Calculated properties

LDA gives tetragonal lithium oxide(001) [P42/mnm] (18.4 Å film) (remark: doubtful: it includes the strain energy of another functional's geometry) a surface energy of 1.34 J m⁻². HSE06 predicts that monoclinic PtNi2(100) [C2/m] (3.9 Å film) has a density of states within about 0.2 eV of the Fermi energy of 0.262 states/eV per atom, a spin polarization near the Fermi level of -9.36 % and a maximum local spin moment of 1.290 μ_B. MEAM (force field) gives tetragonal Mn3Fe4 [I4mm] an elastic stiffness constant C44 of 65.13 GPa, a polycrystalline Poisson's ratio ν (Hill average) of 0.376, a longitudinal sound speed in the polycrystalline material of 5.262 km/s, a transverse elastic wave velocity in the polycrystal of 2.343 km/s and an elastic Debye temperature θD of 343.2 K. HSE06 predicts that v_Al^{0} in cubic Cu7Al [Fm-3m] (32-atom cell) has a density of states within about 0.4 eV of the Fermi energy of 0.231 states/eV per atom. vdW-DF2 gives Hf substituting for V (site 1 of 2) in SrNb2V2O11 [Cm] (1 in 4) a total magnetization of the cell of 1 μ_B and a maximum local spin moment of 0.738 μ_B. PBEsol predicts that Ir_i^{0} in tetragonal Ti2Ir2Au [P4/mbm] (30-atom cell, from the pure elements) (remark: doubtful) has a defect formation enthalpy ΔHf of 2.58 eV. HISS gives tetragonal PdNi5Se8 [I-4m2] a density of states within about 0.4 eV of the Fermi energy of 0.393 states/eV per atom. HSE06 predicts that Se_I (next to 1 Bi, 4 I, 4 O and 4 Y) in a sheet of YBiO2I2 (1 in 8) has a theoretical maximum gap around the Fermi energy of 1.837 eV, a theoretical HOMO-LUMO gap of 0.775 eV, a total magnetization of the cell of 1 μ_B and a maximum local spin moment of 0.517 μ_B. AM05 gives orthorhombic In6Ga4As3P3Sb4 [C222] (remark: doubtful: it includes the strain energy of another functional's geometry) an enthalpy of formation of -0.17 eV/atom. PBEsol gives Ga_Sb^{0} in tetragonal GaB4P4Sb [I-4] (40-atom cell, from the pure elements) a defect formation enthalpy ΔHf of 1.50 eV. PBEsol predicts that tetragonal Cd3Hg2S4Se [I-4m2] has a lowest zone-center optical phonon frequency (negative if imaginary) of 18.37 1/cm. r2SCAN+SOC gives v_Ta^{0} (next to 7 Pt, 1 Rh and 4 Ta) in orthorhombic Ta6RhPt5 [Immm] (36-atom cell, from the pure elements) (remark: doubtful: it includes the strain energy of another functional's geometry) a defect formation enthalpy ΔHf of 2.42 eV. r2SCAN+D3(BJ) gives triclinic HfZrVTe2Se4 [P1] a cell volume per atom of 25.7 Å^3/atom. HSE06 predicts that Cl_F (next to 1 V) in tetragonal Cs2VF4 [I4/mmm] (1 in 20) (remark: not the ground state) has a substitutional energy of 2.05 eV. PBEsol predicts that cubic W6PdIr [Pm-3] has a density of states within about 0.4 eV of the Fermi energy of 0.966 states/eV per atom, a modulus of rigidity (Hill average) of 98.44 GPa, a polycrystalline Young's modulus (Hill) of 267.6 GPa, a maximum zone-centre vibrational frequency of the computational cell of 250.5 1/cm, a mixing energy relative to W3Ir and W3Pd in the Pm-3n structure of 5.818 meV/atom and a polycrystalline Poisson's ratio ν (Hill average) of 0.359. HSE06 gives Va_Ga^{0} in tetragonal VZn2Ga [P4/mmm] (32-atom cell, from the pure elements) (remark: doubtful: it includes the strain energy of another functional's geometry) a defect formation enthalpy ΔHf of 2.40 eV. HSE06+D3 predicts that orthorhombic HgNO3I [Pnma] has a cell volume per atom of 21.0 Å^3/atom. r2SCAN predicts that hexagonal PtAuAg2 [P-6m2] has a density of states within about 0.2 eV of the Fermi energy of 0.328 states/eV per atom and a mean carrier speed at the Fermi energy of 9.857 10⁵ m/s. r2SCAN gives v_N^{0} (site 2 of 4) in trigonal GaAl5N4P2 [P3m1] (36-atom cell, from the pure elements) a defect formation enthalpy ΔHf of 5.66 eV. sX-LDA predicts that monoclinic GeSi5(001) [P2/c] (16.4 Å film, hydrogen-capped) (remark: doubtful: the cell's symmetry or starting geometry may have kept it from a lower structure) has a VBM depth below vacuum of 5.12 eV. HSE06 gives cubic MgTaRuIr(110) [F-43m] (19.8 Å film) (remark: doubtful) a work function φ of 4.37 eV. LDA gives the (110) surface of PdSeI2 [P-1] (10.7 Å film) a VBM depth below vacuum of 5.85 eV. r2SCAN+D3(BJ)-ATM predicts that tetragonal CuBO2 [I-42d] has an enthalpy of formation of -1.61 eV/atom. r2SCAN+D3(BJ) predicts that Ag substituting for Cu in RbK3Cu2As2 [Pm] (1 in 8) has a substitutional energy of -0.16 eV. TM gives trigonal MoCoNi(11-20) [P3m1] (6.5 Å film) (remark: doubtful) a work function φ of 4.26 eV. PBEsol gives orthorhombic Zr2IrPtSi2(100) [Pmn21] (5.8 Å film) a surface energy of 2.60 J m⁻². r2SCAN+D3(BJ) gives Sb substituting for Ge (site 2 of 2) in Pd2Ge [P31m] (1 in 9) a density of states within about 0.4 eV of the Fermi energy of 0.191 states/eV per atom. SOGGA predicts that a neutral Ge vacancy (next to 5 Mo and 5 W) in W5Mo5Ge6 [P1] (32-atom cell, from the pure elements) (remark: doubtful: it includes the strain energy of another functional's geometry) has a defect formation enthalpy ΔHf of 2.60 eV. optB88-vdW predicts that Pb substituting for Bi in Na2YBiTe4 [P2/m] (1 in 4) (remark: doubtful: it includes the strain energy of another functional's geometry) has a substitutional energy of 0.32 eV. PET-MAD-S 1.6 (machine-learned potential) gives FrCuF3 [I4/mcm] an elastic stiffness constant C44 of 29.23 GPa, a polycrystalline Poisson's ratio ν (Hill average) of 0.272, a longitudinal sound speed in the polycrystalline material of 3.311 km/s, a transverse elastic wave velocity in the polycrystal of 1.853 km/s and an elastic Debye temperature θD of 237.2 K. r2SCAN gives v_S^{0} (next to 3 Nb) in monoclinic PtNb2S4Se2 [C2/m] (27-atom cell) a density of states within about 0.4 eV of the Fermi energy of 0.260 states/eV per atom. PBEsol predicts that Ga_B (9-fold site) in orthorhombic V2MoB4 [Immm] (1 in 20) (remark: doubtful: it relaxed to a cell whose proportions differ from the given one's by over 8%) has a density of states within about 0.4 eV of the Fermi energy of 0.424 states/eV per atom.